SrAg₂SnS₄ (space group I222), uniaxially strained by -2.4% along [010] by HSE06 → computed energy band gap 1.2 eV